Calculated properties

amorphous InGaO_x (In/Ga = 2/1), In atom (with a share of the trapped electrons; neighbours O at 2.14, 2.15, 2.24, 2.37 and 2.50 Å; nearest metal In at 2.77 Å; 2.98 Å from the defect) at interstitial H (charge -1; as a hydroxyl; nearest metals Ga at 2.4 Å, In at 2.7 Å, In at 2.8 Å, Ga at 2.8 Å and In at 3.0 Å)
functional: HSE06 ΔSCF on r2SCAN geometries
remark: not checked against measurements; a learned potential made the glass; it may ionize in a larger cell; metals trap two of the electrons, and in HSE06 such forms are almost never as stable as charge +1; without the cell's charged background, about 0.2 eV higher per unit of positive charge
In 3d chemical shift in binding energy, referenced to the average of all In sites in the defect-free film: -0.57 eV

AbC/CbA-stacked ZrSSe over HfSe2 (S, Zr and Se planes from the bottom up), sites lettered from the bottom, anions in capitals, strained to a common lattice
functional: HSE06-D3(BJ) on r2SCAN+rVV10 geometries
remark: not checked against measurements
potential step ΔV (upper minus lower vacuum): -87.3 mV

initially bare amorphous HfO2, then modified (O replaced by 2 Br: 0.8 per nm²), recoil ejection of Hf from the surface, kick along the outward normal to the Hf atom, which has 5 Hf-O and 1 Hf-Br bonds to the surface and lies 1.65 Å below the highest atom, 1.19 nm² cell at 0 K, one trajectory after a recoil of 19.2 eV, the departing fragment being the kicked atoms with any ligands that hung on them, less any that have broken away
functional: r2SCAN molecular dynamics
remark: a learned potential made the glass
m_sph of the departing fragment at t = 13.1 fs: 0.00 Bohr magnetons
m_sph of the departing fragment at t = 23.93 fs: 0.00 Bohr magnetons
m_sph of the departing fragment at t = 38.11 fs: 0.00 Bohr magnetons
m_sph of the departing fragment at t = 50.96 fs: 0.00 Bohr magnetons
m_sph of the departing fragment at t = 67.31 fs: 0.00 Bohr magnetons
m_sph of the departing fragment at t = 85.09 fs: 0.00 Bohr magnetons

GaN(10-10):OH,H (one OH per top Ga, one H per top N) + 4.1 HCl nm⁻², removal of one surface atom as NH3(g), 0.99 nm² cell
functional: HSE06//r2SCAN+rVV10
remark: not checked against measurements; a rebuilt layer, which a real surface needn't reach; an upper bound
energy cost of removal at the easiest site found, with any ligands abstracted from the surface: 1.47 eV